Simulation summary

We ran HISS on monoclinic Ta2Se3 [P21/m] (-3% (001) biaxial strain) and found that its density of states N(E) averaged over approximately E_F ± 0.2 eV is 0.269 states/eV per atom, its ΔE vs. the undeformed cell is 16.73 meV atom⁻¹ and its average in-plane stress (σ_xx + σ_yy)/2 (tensile > 0) is -4.809 GPa.

We ran LDA on trigonal S [P3221] and found that its calculated VBM–CBM gap is 2.14 eV. Experiment gives S (Fddd) a band gap of 2.5 eV.

When CaBeSbH [P3m1] is calculated with HSE, the calculated VBM–CBM gap is 1.88 eV.

When monoclinic AgAu [P21/m] is calculated with LDA, the density of states N(E) averaged over approximately E_F ± 0.2 eV is 0.251 states/eV per atom.

We ran HSE on antiperovskite SnCa3O [Pm-3m] (at 2 GPa) and found that its calculated lowest direct band-gap energy E_dir is 0.399 eV.

When Cs2NpCl6 [Fm-3m] is calculated with MACE-MPA-0+D3(BJ) (machine-learned potential), the lowest zone-center optical phonon frequency (negative if imaginary) is 44.01 cm^-1.

When trigonal Sn8PtNi7 [P-3m1] is calculated with vdW-DF, the formation energy is -0.08 eV atom⁻¹.

When tetragonal InAuSe2 [I-42d] is calculated with GGA-PBEsol, the formation energy is -0.25 eV atom⁻¹.

We ran r2SCAN+rVV10+SOC on orthorhombic InPd2RuMg3Ge2 [Amm2] and found that its average volume per atom is 16.6 Å³/atom.

When tetragonal NiRh4Ti3 [P4/mmm] is calculated with MS1 (remark: doubtful: it includes the strain energy of another functional's geometry), the formation energy is -0.70 eV atom⁻¹.

When monoclinic AlRbP [C2/m] (uniaxially strained by +0.8% along [010]) is calculated with r²SCAN, the CBM effective mass is 0.48 m0.

When monoclinic TlMoOCl4 [C2] (uniaxially strained by +1% along [001]) is calculated with r2SCAN+rVV10, the maximum first-shell O–neighbour separation r_max is 1.696 Å and the mean lateral strain ε_lat is -0.337 %.